Calculated properties

A neutral O atom on As's site in clean GaAs(111)B(2×2) slab (1.66 nm² cell) was studied in r2SCAN+rVV10 (remark: this method missed its lab check; includes a rearrangement of the surface; the dopant has lost some of that site's bonds), where its segregation energy from the fifth atomic layer to an adatom's place (negative if favourable) equals 0.06 eV and its adatom-bearing-site surface segregation energy relative to the fifth atomic layer (negative if favorable) equals -0.46 eV.